Simulation summary

With PBEsol, we obtain for Mn₄Co₂GaSi (space group #115) (remark: doubtful) a calculated band gap of 0.00 eV. Calculations on pyrite-type zinc peroxide (+3% uniaxial strain along [111]) with HSE06 yield a volume of 9.9 Å³/atom. With HSE06, we obtain for Cs₂InBiI₆ (space group #225) (-3% biaxial strain in the (111) plane) a lattice constant a of 12.66 Å, a density of 4.447 g/cm³, a mean distance to the nearest neighbour of 3.301 Å, a shortest distance from Bi to its first shell of neighbours of 3.067 Å, a longest distance from Bi to its first shell of neighbours of 3.067 Å and a strain normal to the (111) plane of 6.044 %. Calculations on BaPdNiAl₅ (space group #44) with PET-OMat-S (machine-learned potential) yield a formation energy of -0.51 eV/atom. With SCAN, we obtain for Sc₆AlGaO (space group #131) a density of states within about 0.4 eV of the Fermi level of 0.962 states/eV per atom. Calculations on Co₃Pd₅ (space group #123) with PET-OMat-S (machine-learned potential) yield a volume of 13.8 Å³/atom. With PBEsol, we obtain for Al₆N₅As (space group #146) a calculated smallest direct gap of 2.035 eV. With CAM-B3LYP+SOC, we obtain for TlLuTe2 (space group P63/mmc) a bulk modulus of 32 GPa. With r2SCAN, we obtain for an atomically thin sheet of titanium trichloride (TiCl₃) (+2% uniaxial strain along a shortest lattice vector) a largest spin moment on one atom of 0.886 μB, an energy relative to the unstrained cell of 14.20 meV/atom and a uniaxial stress, positive in tension of 1.064 N/m. Calculations on NaAgMnTe₂ (space group #8) (at 1.5 GPa) with PBEsol yield a volume of 25.0 Å³/atom. With r2SCAN, we obtain for CdTiN2 (space group Pna21) a volume of 14.0 Å³/atom. With SCAN+rVV10, we obtain for Pb₇S₅Se₂ (space group #166) a calculated smallest direct gap of 0.580 eV. With r2SCAN, we obtain for Pd₆CoAl₂ (space group #69) (-2% biaxial strain in the (001) plane) (remark: doubtful: the cells may be in different spin or electronic states, so their differences needn't come from the stated change) a magnetic moment of 0.28 μB/atom. Calculations on InSc4N5 (space group R-3m) with r2SCAN yield a formation energy of -1.75 eV/atom. Calculations on Pb3ZnSSe3 (space group Amm2) with GW (G₀W₀@HSE06) yield a calculated band gap of 1.11 eV. Calculations on barium selenide (BaSe) (space group #194) with LDA yield a calculated band gap of 1.48 eV. Measurements on BaSe (NaCl type, Fm-3m) find a band gap of 3.42 eV (single crystal, 2 K, indirect, X conduction band to Gamma valence band).